| formula | system | functional | remark | result |
|---|---|---|---|---|
| bare (110) face of tungsten | reaction MoCl5 → MoCl4* + Cl* at a full inhibitor layer of pentanenitrile (bound by BuCN → C5H8N* + ½ H2; 2.7 per nm²), less one molecule per cell,, 1.48 nm² supercell | rev-vdW-DF2//r2SCAN+rVV10 | not checked against measurements; other bonds change too | reaction energy (from the separated reactants to the adsorbed products) -5.75 eV |
| bare (0001) face of ruthenium | reaction Hf(NO3)4 → HfN4O12* (with its ring open) at a full inhibitor layer of butanethiol (bound by BuSH → C4H9S* + ½ H2; 5.7 per nm²), less one molecule per cell,, 1.57 nm² supercell | r2SCAN+rVV10 | not checked against measurements; the inhibitors move aside, over an unknown barrier | reaction energy (from the separated reactants to the adsorbed products) -2.38 eV |
| bridged organosilica glass (SiCOH) with 25% CH₂ and 75% O bridges (simulated as Si₃₂C₁₆O₄₈H₃₂) | reaction Si-O + H2O → Si-OH + H-O of one molecule with one Si-O bond, local geometry of one site selected for a low transition state: Si–O 1.63 Å, Si–O–Si 134°, 4 O nearest neighbours at the attacked Si, 2 Si at the leaving O | rev-vdW-DF2 on r2SCAN+rVV10 geometries | the same calculation in r2SCAN+rVV10 missed its lab check on reaction energies; the glass is a bond-switching model | reaction energy (from the free gas and the empty glass, negative if favourable) 0.01 eV |
| splitting of chemisorbed Al(CH₃)₂ClI into adsorbed Al(CH₃)₂I and a chlorine adatom on Al-terminated Al₃Ta(110) | - | optB88-vdW//rev-vdW-DF2 | this method puts whole depositions too far uphill | reaction energy (each species adsorbed separately) -0.06 eV |
| splitting of chemisorbed C₂H₅ into adsorbed CH₃CH and a hydrogen adatom on Al-terminated RuAl(100) | - | optB88-vdW//rev-vdW-DF2 | not checked against measurements | reaction energy (each species adsorbed separately) 0.76 eV |
| Ta(NH)Br₄* → TaNBr₄* + H* on the N-terminated ε-TaN(10-11) surface | - | optB88-vdW//rev-vdW-DF2 | this method puts whole depositions too far uphill | reaction energy (each species adsorbed separately) -0.92 eV |
| bare TiN(100) slab | reaction [C5H7O2]* + Mo(C6H6)2 → [C5H7O2]Mo(C6H6)* + C6H6 at a full inhibitor layer of acetylacetone (enol) (bound by Hacac → C5H7O2* + ½ H2; 3.4 per nm²), less one molecule per cell,, 1.78 nm² supercell | optB88-vdW//r2SCAN+rVV10 | not checked against measurements; a structure isn't fully relaxed | reaction energy (from the separated reactants to the adsorbed products) 0.09 eV; reaction energy (from the separated reactants to the separated products) 0.52 eV |
| H-covered Si(001)-(2×1) with rebonded SB step edges, apart from the reacting sites | reaction BH3(g) → BH2* + H* (dissociative adsorption) at two neighbouring rebonded atoms at a step's foot (bare Si and bare Si), 4.73 nm² surface cell | ωB97M-V//r2SCAN+rVV10 | not checked against measurements | reaction energy (from the separated reactants to the product) -2.65 eV |